crystal  case  method  remark  (+4/+2) charge transition level above the VBM of amorphous InGaZnO4 [eV]
C on O's site near the interface of amorphous SiO2 on amorphous InGaZnO4  1.2 Å into the amorphous SiO2 from interface 1  TASK  one site in one model; includes a wider rearrangement of the stack; an unsure charge correction; the same calculation in HSE06 missed its lab check  1.91